First-principles data

the Ni(PF₃)₄ + SiH₃Cl reaction Ni(PF₃)₄(g) + 2 SiH₃Cl(g) → NiSi(s) + 4 PF₃(g) + SiCl₂(g) + 3 H₂(g) was studied in r²SCAN+rVV10//rev-vdW-DF2 (remark: this method missed its lab check, putting depositions too far uphill), where its Gibbs free energy change at 200 °C for gaseous reactants and products each at 1 bar equals -0.62 eV.

Within r²SCAN+rVV10//rev-vdW-DF2, the reaction RuCp2(g) + CH3OH(g) → Ru(s) + 2 CpH(g) + HCHO(g) (remark: this method missed its lab check, putting depositions too far uphill) is found to have a Gibbs free energy change at 400 °C for gaseous reactants and products each at 1 bar of 0.11 eV.

Within r²SCAN+rVV10//rev-vdW-DF2, the reaction 1/2 [Cu(iPr-amd)]2(g) + 3 AlH3(N(CH3)3)(g) → CuAl2(s) + AlH2(iPr-amd)(g) + 3 N(CH3)3(g) + 7/2 H2(g) (iPr-amd: N,N'-diisopropylacetamidinate) (remark: this method missed its lab check, putting depositions too far uphill) is found to have a Gibbs free energy change at 200 °C for gaseous reactants and products each at 1 bar of -4.26 eV, a Gibbs free energy change at 300 °C for gaseous reactants and products each at 1 bar of -4.76 eV and a Gibbs free energy change at 400 °C for gaseous reactants and products each at 1 bar of -5.27 eV.

Within rev-vdW-DF2, the reaction of gaseous Ni(PF₃)₄ with 2 SiH₂I₂(g) to give solid NiSi₂, 4 PF₃(g) and 4 HI(g) (remark: this method missed its lab check, putting depositions too far uphill) is found to have a Gibbs free energy change at 200 °C for gaseous reactants and products each at 1 bar of -0.66 eV.

the reaction 12 CoSi2(s) + Co(Me-amd)2(g) → Si3N4(s) + 13 CoSi(s) + 8 SiC(s) + 9 H2(g) (Me-amd: N,N'-dimethylacetamidinate) was studied in optB88-vdW//rev-vdW-DF2 (remark: this method missed its lab check, putting depositions too far uphill), where its Gibbs free energy change at 200 °C for gaseous reactants and products each at 1 bar equals -16.46 eV, its Gibbs free energy change at 300 °C for gaseous reactants and products each at 1 bar equals -17.11 eV and its Gibbs free energy change at 400 °C for gaseous reactants and products each at 1 bar equals -17.75 eV.

the reaction Mo(PF3)6(g) + 2 SiH4(g) → MoSi2(s) + 6 PF3(g) + 4 H2(g) was studied in rev-vdW-DF2 (remark: this method missed its lab check, putting depositions too far uphill), where its Gibbs free energy change at 200 °C for gaseous reactants and products each at 1 bar equals -4.20 eV, its Gibbs free energy change at 300 °C for gaseous reactants and products each at 1 bar equals -5.22 eV and its Gibbs free energy change at 400 °C for gaseous reactants and products each at 1 bar equals -6.23 eV.